First-principles data

compound; space group; functional; remark; K/μ; longitudinal elastic wave velocity (v_l) [km/s]; transverse sound velocity [km/s]; Debye velocity [km/s]; Debye temperature [K]; κ_ph,min [W/(m K)]
Sn3Sb4; P-43m; r2SCAN+rVV10; -; 1.90; 3.17; 1.76; 1.97; 180; 0.35
TiMnB3; Cmcm; r²SCAN; metallic, and in good metals electrons carry most of the heat; 1.04; 10.2; 6.62; 7.26; 1059; 3.1
Sr2Au; Pnnm; r²SCAN; metallic, and in good metals electrons carry most of the heat; 2.09; 2.74; 1.48; 1.65; 142; 0.26
MgAg6Zn; P-6m2; r²SCAN; metallic, and in good metals electrons carry most of the heat; 3.47; 3.83; 1.75; 1.97; 228; 0.62
C10H8N2O4Zn; P-1; r2SCAN+rVV10; -; 2.09; 3.59; 1.94; 2.16; 303; 0.92
Sr3LaRh8; R3m; r²SCAN; metallic, and in good metals electrons carry most of the heat; 2.99; 4.48; 2.16; 2.43; 271; 0.69
Hf2FeCo2IrAl2; P-4m2; r²SCAN; metallic, and in good metals electrons carry most of the heat; 1.78; 5.14; 2.91; 3.24; 398; 1.0
MnPtCuGa; F-43m; r²SCAN; metallic, and in good metals electrons carry most of the heat; 6.04; 4.09; 1.51; 1.71; 211; 0.68
La2Rh2In; Immm; r²SCAN; metallic, and in good metals electrons carry most of the heat; 5.45; 3.64; 1.40; 1.58; 165; 0.44
RuMo2Te4; P1; r2SCAN+rVV10; -; 1.82; 3.24; 1.82; 2.03; 206; 0.45
C12H28O4P2PtS4; P-1; r2SCAN+rVV10; -; 2.25; 2.78; 1.47; 1.64; 225; 0.67
HoNi10Si2; P4/nmm; r²SCAN; metallic, and in good metals electrons carry most of the heat; 2.27; 5.82; 3.07; 3.43; 450; 1.3
Sr3Sb2Te2S4; R-3m; r2SCAN+rVV10; -; 1.63; 3.89; 2.26; 2.51; 244; 0.50
Ca2Rh2Sn3; C2/m; r²SCAN; metallic, and in good metals electrons carry most of the heat; 2.02; 4.39; 2.40; 2.67; 282; 0.64
CaFe2Al2C; P4/mmm; r²SCAN; metallic, and in good metals electrons carry most of the heat; 1.27; 7.06; 4.38; 4.83; 589; 1.5
Y2NiPdO6; P21/c; r2SCAN+U; -; 2.44; 6.70; 3.44; 3.86; 512; 1.5